First-principles data

crystal & system & functional & remark & result \\
\hline
threefold-coordinated Si atom with one dangling bond and three O neighbours, near the interface between SiO$_2$ and Si$_{0.5}$Ge$_{0.5}$(001) strained to the Si lattice & z = 3.2 Å into amorphous SiO$_2$, with z = 0 at interface 2 & HSE06 & one site in one model; one charge is only metastable; this method missed its lab check; includes rebonding & ΔQ between the relaxed geometries of charge states 0 and -1 9.9 amu^½ Å \\
4H-SiC & Ag interstitial, net spin moment: 1 μB for charge 0, 0 μB for charge -1, metastable defect configuration for charge 0 & r2SCAN & one charge is never the lowest (negative U) & mass-weighted atomic displacement between the relaxed 0 and -1 charge states 1.01 amu^½ Å; maximum atomic displacement between charge states 0 and -1 0.09 Å \\
m-HfO$_2$ & Ta interstitial, spin magnetic moments of 1 and 0 μB in charge states -2 and -3, respectively & DD-r2SCAN & one charge is never the lowest (negative U) & mass-weighted atomic displacement between the relaxed -2 and -3 charge states 6.04 amu^½ Å; maximum atomic displacement between charge states -2 and -3 0.36 Å \\
low quartz (SiO$_2$) & K interstitial, net spin moment: 1 μB for charge 0, 0 μB for charge -1, metastable defect configuration for charge -1 & HISS & one charge is never the lowest (negative U) & mass-weighted atomic displacement between the relaxed 0 and -1 charge states 7.51 amu^½ Å; maximum atomic displacement between charge states 0 and -1 1.05 Å \\